DFT results

HSE06 predicts that a C_O-Hf_Zr pair in baddeleyite (zirconium(IV) oxide) (charge -1, spin 1/2, on the O site with 4 Zr at a mean 2.21 Å, about C1 symmetry, nucleus: Zr with 6 O at 2.06 to 2.33 Å and 1 C at 2.19 Å, 2.19 Å from the atom with the most spin) (remark: this charge is never the stable one; the isotropic part lacks core polarization) has an axial hyperfine parameter b of ⁹¹Zr (defined by A∥ = a + 2b) of -7.20 MHz.